Simulation summary

1. AlC₂Hf₇N₂ in Pmm2, orthorhombic, biaxially strained by +3% in the (001) plane, cell otherwise fixed: HSE06 calculated band gap 0.00 eV
2. Hf3TaS2Te5Se in Pm, -3% biaxial strain in the (010) plane: HSE06+D3(BJ) calculated band gap 0.00 eV